V₂Al [I4/mmm] by PBEsol -> elastic Debye temperature 598.4 K
GaCu₂Ag [P4/mmm], on the lattice of AuCu2Ag by HSE06 -> elastic Debye temperature 226.4 K
Li₂US₃ [C2/m] by PBEsol -> elastic Debye temperature 281.5 K
K₂Li₂HfS₄ [C2/m] by HISS -> elastic Debye temperature 323.0 K
ZrCo3 [Pm-3m], on the lattice of ZrIr3 by PBEsol -> elastic Debye temperature 303.1 K
Ca₃STe₂ [P-3m1] by LDA -> elastic Debye temperature 310.1 K
BaAuGa₂ [Cmcm], on the lattice of BaCuGa2 by r²SCAN -> elastic Debye temperature 204.3 K
Cu₄Al₃ [R3] by PET-MAD-S 1.6 (machine-learned potential) -> elastic Debye temperature 318.1 K